Computed values

1. AlMe3 adsorbed on α-cristobalite SiO2(101) with 4.9 Si-H per nm², coverage 0.61 per nm², intact: RPA+rSE@PBEsol//r2SCAN+rVV10 (remark: not checked against measurements; counts from the monomer, though the vapour can be largely dimers) adsorption energy (negative if bound) -0.56 eV